orthorhombic CrRhO3 in No. 33 was studied in HSE06, where its V/N equals 9.7 Å³ per atom.

Within r2SCAN+U, Mn2ScTaO6 in R3 is found to have a formation energy from the elements of -2.94 eV/atom.